formula  space group  system  functional  result  experimental value
Th2S3-type Ti₂O₃  -  hafnium at the titanium position (Hf_Ti) (site 2 of 2), 12.5% Hf  evGW0@r2SCAN  calculated widest gap in the density of states around E_F 1.778 eV  undoped Ti2O3 (corundum): band gap 0.1 eV (approximate, low-temperature semiconducting phase)
titanium manganese telluride TiMnTe₄  P3̄m1, trigonal  bismuth at the titanium position (Bi_Ti), 1 in 4  PBEsol+DMFT  largest local d moment surviving at long times in the paramagnet 3.262 Bohr magnetons; maximum equal-time d-shell moment 3.465 Bohr magnetons  -